Simulation summary

When SiGe (F-43m) with a substitutional tin concentration of 1.5×10²¹ cm⁻³ (6.25% of the silicon sublattice) (ordered alloy phase, periodic dopants in the neutral charge state, undoped r2SCAN lattice vectors, spin-orbit effects omitted) is calculated with r²SCAN (remark: not checked against measurements), the number of delocalized host-band carriers per dopant atom is 0.00. When In2O3 (space group Ia-3) with 6.25% of the In atoms replaced by Sb (1.9×10²¹ cm⁻³) (ordered array of neutral impurities, 6 nearest-neighbor O, pure host's r2SCAN lattice, spin-orbit coupling neglected) is calculated with HSE06 on r²SCAN geometries (remark: not checked against measurements; one dopant per cell can't show mixed charge states), the number of delocalized host-band carriers per dopant atom is 0.00. When InGaZnO4 (R3m) with Y on 25% of the In sites (3.1×10²¹ cm⁻³) (crystal with Ga and Zn in separate layers, periodic array of neutral dopants, at the undoped r2SCAN lattice, no spin-orbit coupling) is calculated with r²SCAN (remark: not checked against measurements), the number of delocalized host-band carriers per dopant atom is 0.00. When SnO2 (P42/mnm) heavily doped with Zr to 1.1×10²¹ cm⁻³ (4.17% substitution of Sn) (neutral dopants on a regular lattice, r2SCAN cell of the dopant-free crystal, SOC off) is calculated with r²SCAN (remark: not checked against measurements), the number of delocalized host-band carriers per dopant atom is 0.00. When Si3Ge in the P-4m2 structure with 12.5% Sn occupancy of the Ge sublattice (1.5×10²¹ cm⁻³) (ordered alloy phase, periodic dopants in the neutral charge state, undoped r2SCAN lattice vectors, spin-orbit effects omitted) is calculated with r²SCAN (remark: not checked against measurements), the number of delocalized host-band carriers per dopant atom is 0.00. We ran r²SCAN on 4.5×10²⁰ cm⁻³ Sn-doped SiC (polytype 3C, F-43m, Si-site dopant fraction 0.926%) (neutral dopants on a regular lattice, r2SCAN cell of the dopant-free crystal, SOC off) (remark: not checked against measurements) and found that its number of delocalized host-band carriers per dopant atom is 0.00. We ran LAK on r²SCAN geometries on 3C-SiC (F-43m) with Ge on 3.12% of the Si sites (1.5×10²¹ cm⁻³) (periodic array of neutral dopants, at the undoped r2SCAN lattice, no spin-orbit coupling) (remark: not checked against measurements) and found that its number of delocalized host-band carriers per dopant atom is 0.00. When Ge (Fd-3m) with Si on 3.12% of the Ge sites (1.4×10²¹ cm⁻³) (periodic array of neutral dopants, at the undoped r2SCAN lattice, no spin-orbit coupling, conduction band edge taken at L) is calculated with LAK on r²SCAN geometries (remark: not checked against measurements), the number of delocalized host-band carriers per dopant atom is 0.00. We ran r²SCAN on SiC (polytype 4H, P63mc) with 3.8×10²⁰ cm⁻³ of Sn impurities at 0.781% occupancy of the Si sublattice (charge-neutral periodic doping, hexagonal site bonded to 4 carbon atoms, cell fixed to the undoped r2SCAN lattice, dopant site symmetry 3m, no spin-orbit interaction) (remark: not checked against measurements; another form is close in energy, and other methods may prefer it) and found that its number of delocalized host-band carriers per dopant atom is 0.00. When germanium (space group Fd-3m) substitutionally doped with lead to 6.8×10²⁰ atoms/cm³ (1.56 atomic percent) (neutral dopants in a periodic supercell, undoped r2SCAN lattice parameters, without SOC, CBM taken at L) is calculated with LAK on r²SCAN geometries (remark: not checked against measurements), the number of delocalized host-band carriers per dopant atom is 0.00. When InAs (F-43m) with a substitutional thallium concentration of 1.1×10²¹ cm⁻³ (6.25% of the indium sublattice) (neutral dopants in a periodic supercell, lattice constants fixed at the undoped r2SCAN+rVV10 values, without SOC) is calculated with TASK on r²SCAN geometries (remark: not checked against measurements), the number of delocalized host-band carriers per dopant atom is 0.00. When the Ia-3 phase of In2O3 with thallium incorporated at 3.12% of its indium sites (9.5×10²⁰ dopants per cm³) (uncharged dopants in a regular array, each next to 6 oxygen atoms, r2SCAN lattice as before doping, point symmetry 2 at the dopant, SOC ignored) is calculated with LAK on r²SCAN geometries (remark: not checked against measurements; another form is close in energy, and other methods may prefer it), the number of delocalized host-band carriers per dopant atom is 0.00.